First-principles data

With HSE06-D3(BJ)//r²SCAN+rVV10, we obtain for the ligand transfer F* + SiHCl(CH3)2 → Cl* + SiHF(CH3)2, which hands Cl to a top Zr atom (originally bonded to 6 F) on beta-ZrF4 (100) (1.54 nm² supercell) (remark: not checked against measurements) an adsorption energy before reaction (negative if bound) of -0.90 eV, a reaction energy from the separated reactants to the separated products of -0.12 eV, a reaction energy from the separated reactants to the adsorbed products, before desorption of -0.93 eV and an E_des of the gaseous product of 0.80 eV.
Calculations on a Zn atom (bonded to 4 O at 1.92 to 2.10 Å) in amorphous InGaZnO4 (defect-free, quenched sample 8) with LAK on r²SCAN geometries (remark: such values missed their lab check; a learned potential made the glass) yield a ⁶⁷Zn NMR quadrupolar coupling parameter C_Q of 28.5 MHz.
With PBEsol, we obtain for polar orthorhombic (Pca21) HfO2 with Ti on 6.25% of the cation sites ((111) film at -3% biaxial strain, one quasi-random Hf30Ti2O64 cell, uniform polarization reversal through the tetragonal structure) (remark: not checked against measurements) a ΔE_sw (switching barrier) of 39.3 meV per formula unit, an energy of the polarization-reversed state with respect to the starting state, for a fixed dopant arrangement of -3.4 meV per formula unit and a c-axis spontaneous polarization, half the polarization change on switching of 60.5 μC/cm².
Calculations on the gas-phase dissociative electron attachment e⁻ + SeH(SiMe3) → Se(SiMe3)⁻ + H with CCSD(T)//ωB97X-D3(BJ) (remark: not checked against measurements) yield a thermochemical threshold E_th(0 K) of 0.78 eV.
With PBEsol, we obtain for rocksalt MgO with 2 Mg replaced by Be in a supercell of 16 formula units (one quasi-random cell, (001) film clamped to the lattice of TiN, space group P1, pseudocubic axes a ≤ b) (remark: the same calculation in r2SCAN+rVV10 missed its lab check; r2SCAN+rVV10 missed a lab check of how strain shifts anatase's soft mode) an a-axis soft-mode frequency of 435 cm^-1, a frequency of the soft mode polarized along b of 384 cm^-1, a soft-mode wavenumber along c of 442 cm^-1, a Δε_soft/ε_ion along a of 0.16, a relative weight of the soft mode in the phonon part of the permittivity (E ∥ b) of 0.29 and a soft-mode fraction of the ionic dielectric constant along c of 0.21.
Calculations on an O atom (neighbours Ga at 1.86 Å (which has 3 O), Ga at 1.89 Å (4 O), In at 2.24 Å (5 O); 3.12 Å from the defect) at an O vacancy (charge +1; the missing O was bonded to 1 In, 1 Ga and 1 Zn; nearest metals Ga at 1.7 Å, Zn at 2.0 Å, In at 2.5 Å, Ga at 3.1 Å and In at 3.5 Å) in non-crystalline In–Ga–Zn oxide with [In]:[Ga]:[Zn] = 1:3:2 with HSE06 on r²SCAN geometries (remark: a learned potential made the glass; this form is never the stable one in HSE06) yield a s-projected atomic spin population (PAW sphere) of 0.006 electrons and a p-electron spin moment of the atom within its PAW sphere of 0.070 electrons.
Calculations on layered hexagonal (held flat) AlN with Ca on 12.5% of the cation sites and Ge on 12.5% of the cation sites (stress-free, one quasi-random Al36Ca6Ge6N48 cell) with r2SCAN (remark: the same calculation in HSE06 missed its lab check) yield a calculated VBM–CBM gap (counting any defect levels) of 2.08 eV.
With r²SCAN + a Boltzmann size-effect model, we obtain for fluorite-type Al2Pt (Fm-3m, no. 225) ((110) single crystal, transport along [1-10], fully diffuse surface scattering (p = 0)) (remark: not checked against measurements; its bulk resistivity comes from a calculation that missed its lab check) a resistivity at 295 K for a film thickness of 5 nm of 12.0 μΩ-cm, a resistivity at 295 K for a film thickness of 10 nm of 9.51 μΩ-cm and a resistivity at 295 K for a film thickness of 20 nm of 8.11 μΩ-cm.
With DD-PBE0 on HSE06 geometries, we obtain for a substitutional C impurity at the O site in monoclinic HfO2 (charge +1, spin 1/2, on the O site with 3 Hf at a mean 2.08 Å, about C1 symmetry, nucleus: O with 4 Hf at 2.12 to 2.24 Å, 2.68 Å from the atom with the most spin) an isotropic part of the ¹⁷O hyperfine tensor of -5.63 MHz, a uniaxial hyperfine constant b of the oxygen-17 nucleus (A∥ = a + 2b) of -2.04 MHz, a ¹⁷O C_Q of -0.85 MHz and a net spin within the atom's Voronoi cell of 0.014 electrons.
Calculations on gaseous BiMe2(OSiMe3) with PBE0-D3(BJ) yield a r(Bi-C) between the central atom and the ligand of 2.234 Å, a r(Bi-O) between the central atom and the ligand of 2.076 Å, an intrinsic atomic orbital charge on the central Bi of 1.00 e and a net atomic charge of the central bismuth atom by Bader partitioning of 1.25 e.
Calculations on rutile TiO2 ((101) film at 0% biaxial strain, space group P42/mnm, the ideal rutile cell's axes) with LDA (remark: the same calculation in PBEsol on the r2SCAN+rVV10 structure missed its lab check) yield an electronic dielectric constant along a of 7.44, an ε^∞_bb of 7.44 and a high-frequency dielectric constant along c of 8.87.
Calculations on the gas-phase dissociative ionization e⁻ + SiCl2(SH) → SiCl(SH) + Cl⁺ + 2 e⁻ with CCSD(T)//ωB97X-D3(BJ) (remark: not checked against measurements) yield a thermochemical threshold E_th(0 K) of 15.65 eV.
With r²SCAN-D4/SMD//B3LYP-D4, we obtain for Ga-As bond oxidation in an aqueous medium with H2O2 as the oxidizing agent (GaAs represented by a Ga(OH)2(H2O)-AsH2 cluster) (stepwise oxidation mechanism, 3 additional explicit waters, etchant concentration 1 mol/L) (remark: this method missed its lab check; includes the metal's uptake of water; the metal may hold too few waters) a relative Gibbs energy of the pre-reactive complex (25 °C, separated reactants as zero) of -16.0 kJ/mol, a Gibbs energy of the first transition state relative to the separated reactants (As-O forms, O-O breaks and 2 H transfers, 25 °C) of 47.5 kJ/mol, a Gibbs energy of the first intermediate relative to the separated reactants (with the bond whole and no new group other than water on the metal after the oxidant has split, 25 °C) of -263.1 kJ/mol, a relative Gibbs energy of TS2 (2 H transfers, 25 °C, separated reactants = 0) of -267.1 kJ/mol, a Gibbs energy of the second intermediate relative to the separated reactants (with the bond whole and no new group other than water on the metal after the oxidant has split, 25 °C) of -279.9 kJ/mol and a Gibbs energy of the third transition state relative to the separated reactants (Ga-O forms and Ga-As breaks, 25 °C) of -256.6 kJ/mol.
With PBE0-D3(BJ)//ωB97X-D3(BJ), we obtain for the gas-phase dissociative ionization e⁻ + Si(NHtBu)2 → Si(NHtBu) + NHtBu⁺ (rearranged) + 2 e⁻ (remark: not checked against measurements) a thermochemical threshold E_th(0 K) of 8.75 eV.
Calculations on B on Al's site next to O on N's site in wurtzite AlN (P63mc) (in its lowest form at each charge) with DD-r²SCAN (remark: not checked against measurements) yield a (1+/0) defect level above the top of the valence band of 5.25 eV, a pressure coefficient of the energy separation from the VBM up to the (+1/0) level of 10 meV/GPa and a rate of change with pressure of E_C − E_T for the (+1/0) level of 34 meV/GPa.
Calculations on SiH(NMe2)3 adsorbed on Si(100)-(2×1), with one Cl on each dimer atom (not dissociated, surface concentration 0.85E14 cm-2) with r²SCAN+rVV10 (remark: the gap nearly closes, so it's sensitive to the cell and method) yield an energy cost of deforming the surface to its adsorbed geometry of 0.00 eV, an adsorbate distortion energy of 0.01 eV, an adsorbate-surface interaction energy E_int at the adsorbed geometry of -0.51 eV and a nonlocal vdW term of the adsorption energy of -0.37 eV.
With ωB97M-V//ωB97X-D3(BJ), we obtain for the gas-phase dissociation ZrCl3(SMe)⁺ → ZrCl2(SMe) + Cl⁺ (remark: not checked against measurements) a dissociation energy (T = 0 K) of 8.75 eV.
With B2GP-PLYP-D3(BJ)//ωB97X-D3(BJ), we obtain for the gas-phase dissociation CFCl3 → CCl3 + F (remark: not checked against measurements) a BDE at 0 K of 4.38 eV.
Calculations on free-standing 1T-SnS2 monolayer with Bi at the S site with r²SCAN+rVV10 with spin–orbit coupling (remark: the same atoms are lower as another defect; such values missed their lab check) yield a (2+/1+) defect level above the top of the valence band of 0.09 eV, a (2+/1+) defect level below the bottom of the conduction band of 1.86 eV and a (+2/+1) charge transition level relative to the vacuum level of -7.02 eV.
With r2SCAN, we obtain for an In atom (bonded to 6 O at 2.06 to 2.31 Å) in amorphous In-Ga-Zn oxide (In:Ga:Zn = 3:1:1) (defect-free, quenched sample 2) (remark: such values missed their lab check, which had only other elements; a learned potential made the glass) a quadrupole coupling constant C_Q of ¹¹⁵In of 83 MHz and an electric field gradient asymmetry parameter of 0.63.
Calculations on the etch step (*CH2)(*O)2SiF + HF(g) → (*CH2)(*O)SiF2 + *OH (HF breaking the Si-O back bond; CH2 in place of one of the site's O neighbours) on α-cristobalite SiO2(101) surface with 4.9 single silanols/nm² (cell area 1.63 nm²) with r²SCAN+rVV10 (remark: this method missed its lab check on barriers) yield an E_a (from the adsorbed state) of 1.64 eV, a transition state energy E_TS referenced to the free reactants of 0.91 eV and a reverse activation energy of 0.82 eV.
Calculations on the WCl4⁻ + S dissociation channel of isolated WSCl4⁻ with ωB97M-V//ωB97X-D3(BJ) (remark: not checked against measurements; unsure, as CCSD(T) disagrees) yield a dissociation energy (T = 0 K) of 5.04 eV.
With r2SCAN, we obtain for ZrN (Fm-3m) (in shear on (001) along [110], other stresses relaxed) a Zr-N bond length (most elongated bond of this type) under a shear strain of 0% of 2.293 Å, a Zr-N bond length (most elongated bond of this type) under a shear strain of 1.4% of 2.293 Å, a Zr-N bond length (most elongated bond of this type) under a shear strain of 3.5% of 2.295 Å, a Zr-N bond length (most elongated bond of this type) under a shear strain of 7% of 2.300 Å, a Zr-N bond length (most elongated bond of this type) under a shear strain of 10.5% of 2.309 Å and a Zr-N bond length (most elongated bond of this type) under a shear strain of 14% of 2.325 Å.
Calculations on an extra Pb atom in amorphous SiO2 (charge +1, Fermi level at mid-gap, mean over cells' lowest sites) with r²SCAN+rVV10 on r²SCAN geometries (remark: not checked against measurements; a learned potential made the glass) yield an incorporation energy with respect to bulk Pb of 1.43 eV and a dissolution energy with respect to a free Pb atom of -1.67 eV.